DFT results

- P-3m1 hexagonal La2O3 (10-11) film, free-standing, 6 cation layers, Miller indices referred to a 3.9 × 3.9 × 6.1 Å cell, 2×1 surface cell, 3 H2O adsorbed per 55 Å² cell on each surface: r²SCAN+rVV10 (remark: not checked against measurements) ⟨q_Bader⟩ of cations in cation layer 1 (surface layer = 1, average of both faces) 2.14 e, ⟨q_Bader⟩ of cations in cation layer 2 (surface layer = 1, average of both faces) 2.09 e, ⟨q_Bader⟩ of cations in cation layer 3 (surface layer = 1, average of both faces) 2.08 e
- slab model of the orthorhombic Pca21 ZrO2 (101) surface (free-standing, 8 cation layers), bulk P along [001], HF surface density of 1 per 37 Å² on each of the two faces: r²SCAN+rVV10 (remark: not checked against measurements; it may have no barrier to the lower form; only metastable) mean Bader charge of the cations in cation layer 1 from the face the polarization points toward 2.66 e, mean Bader charge of the cations in cation layer 2 from the face the polarization points toward 2.67 e, mean Bader charge of the cations in cation layer 3 from the face the polarization points toward 2.69 e, mean Bader charge of the cations in cation layer 4 from the face the polarization points toward 2.68 e, mean Bader charge of the cations in cation layer 5 from the face the polarization points toward 2.68 e, mean Bader charge of the cations in cation layer 6 from the face the polarization points toward 2.68 e
- slab model of the orthorhombic Pca21 Hf0.5Zr0.5O2 (011) surface (free-standing, 16 cation layers), Ps along c, interleaved Hf and Zr atomic layers, nothing adsorbed: r²SCAN+rVV10 (remark: not checked against measurements; it may have no barrier to the lower form; only metastable) mean Bader charge of the cations in cation layer 1 from the face the polarization points toward 2.59 e, mean Bader charge of the cations in cation layer 2 from the face the polarization points toward 2.66 e, mean Bader charge of the cations in cation layer 3 from the face the polarization points toward 2.66 e, mean Bader charge of the cations in cation layer 4 from the face the polarization points toward 2.67 e, mean Bader charge of the cations in cation layer 5 from the face the polarization points toward 2.67 e, mean Bader charge of the cations in cation layer 6 from the face the polarization points toward 2.67 e
- substrate-free film of 6 cation layers cut parallel to (10-10) from a wurtzite-type GaN crystal (P63mc), 2-by-1 cell, both faces clean: r²SCAN+rVV10 (remark: not checked against measurements) ⟨q_Bader⟩ of cations in cation layer 1 (surface layer = 1, average of both faces) 1.57 e, ⟨q_Bader⟩ of cations in cation layer 2 (surface layer = 1, average of both faces) 1.61 e, ⟨q_Bader⟩ of cations in cation layer 3 (surface layer = 1, average of both faces) 1.62 e
- freestanding rutile-type GeO2 (P42/mnm) nanosheet with (101) faces and a thickness of 6 cation layers, (2×1) cell, peroxide-type oxygen coverage of 2 added O per 46 Å² on each side: r²SCAN+rVV10 (remark: not checked against measurements) ⟨q_Bader⟩ of cations in cation layer 1 (surface layer = 1, average of both faces) 2.47 e, ⟨q_Bader⟩ of cations in cation layer 2 (surface layer = 1, average of both faces) 2.58 e, ⟨q_Bader⟩ of cations in cation layer 3 (surface layer = 1, average of both faces) 2.59 e